Crystal  Symmetry  Case  Functional  Surface energy σ [J/m^2]
TaNiGe(100) surface  No. 62  12.4 Å film  DFT (PBEsol)  2.93
Ba3As  R-3m  (11-20) surface, 6.9 Å film  DFT (PBEsol)  0.44